Simulation summary

According to transition-state theory on ωB97M-V//r2SCAN+rVV10, the reaction O-H* + HfCp2Cl2 → O-Hf(C5H5)Cl2* + CpH (HfCp2Cl2 = dichlorobis(cyclopentadienyl)hafnium) at a full inhibitor layer of acetic acid (bound by AcOH + OH* → C2H3O2* + H2O; 3.4 per nm²), less one molecule per cell, on amorphous SiO$_2$ with 4.1 OH/nm² (surface cell area 1.45 nm², p = 10 Pa) (remark: not checked against measurements; one patch of a glass that a learned potential made; the slab has a lower form; with estimated vibrations) has a log10 of the net turnover frequency in s⁻¹ at 150 °C, neglecting competing reactions of -13.2, a log10 of the net turnover frequency in s⁻¹ at 250 °C, neglecting competing reactions of -11.3 and a log10 of the net turnover frequency in s⁻¹ at 350 °C, neglecting competing reactions of -10.0. According to transition-state theory on HSE06-D3(BJ)//r2SCAN+rVV10, the reaction [C6H6N]* + MoOCl4 → Cl* + [C6H6N]MoOCl3 at a full inhibitor layer of aniline (bound by aniline + OH* → C6H6N* + H2O; 4.5 per nm²) on amorphous Al$_2$O$_3$ with 7.2 OH/nm² (surface cell area 1.11 nm², p = 10 Pa) (remark: not checked against measurements; a higher saddle may lie on the way; from a constrained structure, not a true saddle; in the adsorbed product the ligand only bridges to the surface; its electronic state is in doubt; one patch of a glass that a learned potential made; the adsorbed precursor is ionized, so this holds only at about one per cell; the constraint may raise the top; the slab has a lower form; with estimated vibrations) has a log10 of the net turnover frequency in s⁻¹ at 250 °C, neglecting competing reactions of -25.3, a log10 of the net turnover frequency in s⁻¹ at 400 °C, neglecting competing reactions of -19.8 and a log10 of the net turnover frequency in s⁻¹ at 550 °C, neglecting competing reactions of -16.2. At the transition-state theory on r2SCAN+rVV10 level, the reaction N-H* + SiMe3Cl → N-SiMe3* + HCl (SiMe3Cl = chlorotrimethylsilane) on a-Si$_3$N$_4$ with an areal density of 4.3 per nm² for NH$_2$ and 4.3 per nm² for NH (surface cell area 1.16 nm², p = 10 Pa) (remark: this method missed its lab check on sticking probabilities; its edge-sharing tetrahedra may be unusually reactive; one patch of a glass that a learned potential made; the adsorbed by-product has given its proton to another atom; the slab has a lower form) shows a log10 of the net turnover frequency in s⁻¹ at 150 °C, neglecting competing reactions of -7.1, a log10 of the net turnover frequency in s⁻¹ at 250 °C, neglecting competing reactions of -6.0, a log10 of the net turnover frequency in s⁻¹ at 350 °C, neglecting competing reactions of -5.3 and a log10 of the net turnover frequency in s⁻¹ at 450 °C, neglecting competing reactions of -4.8. According to transition-state theory on r2SCAN+rVV10, the reaction Hf(NMe2)4 → C8H23HfN4* + H* (by C-H scission; Hf(NMe2)4 = tetrakis(dimethylamido)hafnium) at a full inhibitor layer of butanethiol (bound by BuSH → C4H9S* + ½ H2; 5.7 per nm²), less one molecule per cell, on bare Ru(0001) (1.57 nm² cell, gas at 10 Pa) (remark: not checked against measurements; a product has no bond to the surface, and might desorb; an unconfirmed saddle; assumes that the H is carried off; with estimated vibrations) has a log10 of the net turnover frequency in s⁻¹ at 150 °C, neglecting competing reactions of -23.7, a log10 of the net turnover frequency in s⁻¹ at 250 °C, neglecting competing reactions of -20.5 and a log10 of the net turnover frequency in s⁻¹ at 350 °C, neglecting competing reactions of -18.2. According to transition-state theory on optB88-vdW//r2SCAN+rVV10, the reaction [C4H9S]* + MoOF4 → F* + [C4H9S]MoOF3* at a full inhibitor layer of butanethiol (bound by BuSH → C4H9S* + ½ H2; 5.9 per nm²) on bare (110) face of molybdenum (surface cell area 1.54 nm², p = 10 Pa) (remark: not checked against measurements; from a constrained structure, not a true saddle; the adsorbed precursor is ionized, so this holds only at about one per cell; the product can fall back, so it assumes a further step that takes 1 s; the top may be a constrained point on the way into the layer; with estimated vibrations) has a log10 of the net turnover frequency in s⁻¹ at 250 °C, neglecting competing reactions of -10.8, a log10 of the net turnover frequency in s⁻¹ at 400 °C, neglecting competing reactions of -11.3 and a log10 of the net turnover frequency in s⁻¹ at 550 °C, neglecting competing reactions of -11.7. According to transition-state theory on r2SCAN+rVV10, the reaction [C4H9N]H* + Hf(NMe2)4 → [C4H9N]Hf(NMe2)3* + HNMe2 (Hf(NMe2)4 = tetrakis(dimethylamido)hafnium) at a full inhibitor layer of butylamine (bound by BuNH2 + OH* → C4H10N* + H2O; 4.2 per nm²) on amorphous HfO$_2$ with 6.7 OH/nm² (surface cell area 1.19 nm², p = 10 Pa) (remark: not checked against measurements; one patch of a glass that a learned potential made; with estimated vibrations) has a log10 of the net turnover frequency in s⁻¹ at 150 °C, neglecting competing reactions of -27.8, a log10 of the net turnover frequency in s⁻¹ at 250 °C, neglecting competing reactions of -24.0 and a log10 of the net turnover frequency in s⁻¹ at 350 °C, neglecting competing reactions of -21.4. At the transition-state theory on r2SCAN+rVV10 level, the reaction [CHO2]* + HfCp(NMe2)3 → NMe2* + [CHO2]Hf(C5H5)(NMe2)2* (HfCp(NMe2)3 = (cyclopentadienyl)tris(dimethylamido)hafnium) at a full inhibitor layer of HCOOH (bound by HCOOH → CHO2* + ½ H2; 7.4 per nm²) on bare (110) face of tungsten (surface cell area 1.48 nm², p = 10 Pa) (remark: not checked against measurements; from a constrained structure, not a true saddle; the final products' energy is unknown; with estimated vibrations) shows a log10 of the net turnover frequency in s⁻¹ at 150 °C, neglecting competing reactions of -58.7, a log10 of the net turnover frequency in s⁻¹ at 250 °C, neglecting competing reactions of -48.8 and a log10 of the net turnover frequency in s⁻¹ at 350 °C, neglecting competing reactions of -42.1. According to transition-state theory on r2SCAN+rVV10, the reaction [C4H9S]* + Hf(NEtMe)4 → NEtMe* + [C4H9S]Hf(NEtMe)3* (Hf(NEtMe)4 = tetrakis(ethylmethylamido)hafnium) at a full inhibitor layer of butanethiol (bound by BuSH → C4H9S* + ½ H2; 6.1 per nm²) on bare (111) face of copper (surface cell area 1.48 nm², p = 10 Pa) (remark: not checked against measurements; a higher saddle may lie on the way; a product has no bond to the surface, and might desorb; a surface atom is drawn up, over an unknown barrier; an inhibitor lifts off the surface, over an unknown barrier; from a constrained structure, not a true saddle; the product can fall back, so it assumes a further step that takes 1 s; the separated products may be too high; with estimated vibrations) has a log10 of the net turnover frequency in s⁻¹ at 150 °C, neglecting competing reactions of -42.4, a log10 of the net turnover frequency in s⁻¹ at 250 °C, neglecting competing reactions of -37.5 and a log10 of the net turnover frequency in s⁻¹ at 350 °C, neglecting competing reactions of -34.1.